| Formula | Symmetry | Method | Remark | Computed band gap [eV] |
|---|---|---|---|---|
| RbHoO2 | R-3m, No. 166 | HSE06 | 4f levels left out | 5.10 |
| Rh6Ir4Pt | C2/m | r²SCAN | - | 0.00 |